P in +2% strained Si(001) in the presence of Cl (Δμ = −0.57 eV) by VASP (PBE) -> surface energy γ 0.911 J/m^2, chemical potential at which the surface clears -0.892 eV, distance in chemical potential to a phase boundary 0.31 eV